Simulation summary

## Nb4TeSe [Imma, #74]
HSE06+D3(BJ) results
density of states within about 0.4 eV of the Fermi energy: 0.443 states/eV per atom
ω_max(Γ) of the simulation cell: 275.2 cm-1
Nb2Se–Nb2Te mixing energy (P4/nmm endmembers as reference): 12.05 meV/atom

## Cs2BiSbN2 [Cm]
revTPSS results
density of states within about 0.4 eV of the Fermi energy: 0.626 states/eV per atom

## MoTeS4 [P2/m]
rVV10 results
density of states within about 0.4 eV of the Fermi energy: 0.535 states/eV per atom
spin polarization P close to the Fermi level: -3.30 %
ω_max(Γ) of the simulation cell: 302.8 cm-1
largest on-site spin moment: 0.381 μB

## HfGeSe4 [I41/a, #88], +2.4% uniaxial strain along [100]
r2SCAN results
density of states within about 0.4 eV of the Fermi energy: 0.249 states/eV per atom
E_strained − E_unstrained: 4.149 meV/atom
tension-positive uniaxial stress: 2.396 GPa

## SnTiNb2S8 [P-1, #2], +1.5% uniaxial strain along [001]
r2SCAN+D3(BJ) results
density of states within about 0.4 eV of the Fermi energy: 0.418 states/eV per atom
E_strained − E_unstrained: 1.755 meV/atom
tension-positive uniaxial stress: 1.815 GPa

## Al4V4Nb3Ta [Pmm2, #25]
r2SCAN results
density of states within about 0.4 eV of the Fermi energy: 0.811 states/eV per atom
ω_max(Γ) of the simulation cell: 518.6 cm-1
TaVAl–NbVAl mixing energy (Imma endmembers as reference): 0.920 meV/atom

## Nb3MoW [Cmcm]
LDA results
density of states within about 0.4 eV of the Fermi energy: 0.871 states/eV per atom

## Pd4V3Ta [I4mm, #107]
PBEsol results
density of states within about 0.4 eV of the Fermi energy: 0.926 states/eV per atom
ω_max(Γ) of the simulation cell: 260.7 cm-1
TaPd–VPd mixing energy (P4/nmm endmembers as reference): 19.45 meV/atom